GGA-PBEsol run on Mo (space group Im3̄m, #229), Os_Mo at a ⟨100⟩-type edge dislocation, Burgers vector b = ⟨100⟩, ξ = ⟨011⟩, glide on (011), linear defect density of 1 per 8.9 Å finished: distance from Os to its nearest atom (in the bulk) = 2.72 Å, Löwdin charge of Os (in the bulk) = 0.20 e